Simulation summary

r²SCAN run on La3EuHf4O14 [R-3m] finished: effective mass of electrons = 15.00 m_e
r²SCAN run on MgTiPtZn [F-43m] finished: interband imaginary permittivity ε″ at 3 eV = 8.4, interband imaginary permittivity ε″ at 5 eV = 19
r2SCAN+U run on GaCrSbO6 [P42nm] finished: effective mass of electrons = 5.60 m_e
r²SCAN run on Mg7Al [I4/mmm] finished: average volume per atom = 21.6 Å^3/atom
r²SCAN run on NiPtZn6 [Fmmm] finished: average Bader charge of Ni = -0.15 e, average Bader charge of Pt = -1.04 e, average Bader charge of Zn = 0.20 e
r²SCAN run on Ac2GeI2 [R-3m] finished: bandgap (r2SCAN, SOC not included) = 0.69 eV
r2SCAN+U run on BaCuInF7 [C2/c] finished: ΔH_f = -2.98 eV atom⁻¹
r²SCAN run on tin(IV) fluoride [I41/a] finished: computed VBM–CBM gap = 4.37 eV